Calculated properties

Formula  Space group  Case  Theory  Remark  Result  measured
Hg2Be4S3Se3  P3m1  -  HSE06  -  softest optical mode frequency at q = 0 (negative if unstable) 26.91 1/cm  -
chalcopyrite ZnGeAs2  I-42d  -  DD-RSH-CAM  -  calculated Eg 1.07 eV  band gap = 1.15 eV (chalcopyrite, 300 K)
Rb2AuH5  I4mm  +1.2% biaxial strain in the (001) plane  PET-MAD-S 1.6+D3(BJ) (machine-learned potential)  -  ΔE vs. the undeformed cell 0.328 meV per atom; direction-averaged in-plane stress σip (positive for tension) 0.279 GPa  -
HgAg2GeS3Te  #8  +3% biaxial strain in the (001) plane  optPBE-vdW  without LO-TO splitting  highest Γ-point phonon frequency 323 1/cm  -